Computed values

Formula  Theory  Mean atomic volume [Å3/atom]
β-HfB2O5  r2SCAN+D3  8.4